DFT results

crystal; space group; system; theory; remark; result; expt.
cubic Li3Bi; Fm-3m; -; PBEsol+SOC; -; lowest optical phonon at the zone centre (negative if imaginary) 163.7 cm⁻¹; -
Hf2SSe3; P3m1; -; rev-vdW-DF2; -; lowest optical phonon at the zone centre (negative if imaginary) 26.10 cm⁻¹; -
Cu2AuIn; F-43m; at a pressure of 16 GPa; GGA-PBEsol; -; lowest optical phonon at the zone centre (negative if imaginary) 136.1 cm⁻¹; -
HfNbTa2Mo4; P4/mmm; -; SevenNet-0 (machine-learned potential); -; lowest optical phonon at the zone centre (negative if imaginary) 41.47 cm⁻¹; -
Mg4GeHfO8; P3m1; -; SevenNet-0 (machine-learned potential); -; lowest optical phonon at the zone centre (negative if imaginary) 24.84 cm⁻¹; -
Al2AsSb; R3m; (11-20) plane strained biaxially by +1%; PET-OMAD-S (machine-learned potential); -; lowest optical phonon at the zone centre (negative if imaginary) 61.16 cm⁻¹; -
TiZrN2; P4/mmm; at a pressure of 2 GPa; GGA-PBE; -; lowest optical phonon at the zone centre (negative if imaginary) 218.9 cm⁻¹; -
YLuO3; P3m1; -1.5% biaxial strain in the (0001) plane; GGA-PBE; -; "lowest optical phonon at the zone centre (negative if imaginary) 114.2 cm⁻¹; mean electronic relative permittivity 4.465; long-wavelength refractive index (mean over directions) 2.113; birefringence (extraordinary less ordinary index) -0.059"; -
Cd2Zn4S3Te3; Cm; -; Stillinger-Weber (force field); -; lowest optical phonon at the zone centre (negative if imaginary) 61.25 cm⁻¹; -
WSeTe; P-3m1; -; SevenNet-0+D3(BJ) (machine-learned potential); -; lowest optical phonon at the zone centre (negative if imaginary) 16.77 cm⁻¹; -
Nb2O5; Pbam; -; GGA-PBEsol; -; "lowest optical phonon at the zone centre (negative if imaginary) 54.95 cm⁻¹; mean electronic relative permittivity 4.427; long-wavelength refractive index (mean over directions) 2.104"; Nb2O5 (B, C2/c): refractive index 2.64 (at 632.8 nm)
LiCr3O8; Pnnm; -; PET-OMat-S (machine-learned potential); not the ground state; lowest optical phonon at the zone centre (negative if imaginary) 101.2 cm⁻¹; -
TiSiN2O; Cc; -; MACE-MPA-0+D3(BJ) (machine-learned potential); doubtful: it relaxed to a cell whose proportions differ from the given one's by over 8%; lowest optical phonon at the zone centre (negative if imaginary) 115.2 cm⁻¹; -
L12 Pd3Au; Pm-3m; -; GGA-PBE; -; lowest optical phonon at the zone centre (negative if imaginary) 118.4 cm⁻¹; -
chalcopyrite MgSiAs2; -; -; GGA-PBE; -; lowest optical phonon at the zone centre (negative if imaginary) 76.25 cm⁻¹; -
cubic SrZrO3; Pm-3m; -; PET-MAD-S 1.6 (machine-learned potential); -; lowest optical phonon at the zone centre (negative if imaginary) -72.11 cm⁻¹; -
Pt4As7Sb; R3; -; MACE-MPA-0 (machine-learned potential); -; lowest optical phonon at the zone centre (negative if imaginary) 86.87 cm⁻¹; -
GaAlSb2; R3m; -; GGA-PBEsol; -; lowest optical phonon at the zone centre (negative if imaginary) 44.87 cm⁻¹; -
H2ZnO2; -; two-dimensional (2D) nanosheet; r²SCAN; -; lowest optical phonon at the zone centre (negative if imaginary) 229.0 cm⁻¹; -
In2PAs; P3m1; uniaxial strain ∥ [0001]: -0.5%; PET-OMat-S (machine-learned potential); -; lowest optical phonon at the zone centre (negative if imaginary) 45.15 cm⁻¹; -
CuAlO2; R-3m; -; MACE-MPA-0 (machine-learned potential); -; lowest optical phonon at the zone centre (negative if imaginary) -102.0 cm⁻¹; -
Al2PAs; P3m1; -; PET-OMAD-S+D3(BJ) (machine-learned potential); -; lowest optical phonon at the zone centre (negative if imaginary) 74.39 cm⁻¹; -
KTlCl2; P-3m1; -; LDA; -; lowest optical phonon at the zone centre (negative if imaginary) 50.83 cm⁻¹; -
CdZnO2; P-4m2; uniaxial strain ∥ [100]: +1.5%; GGA-PBEsol; -; lowest optical phonon at the zone centre (negative if imaginary) 94.90 cm⁻¹; -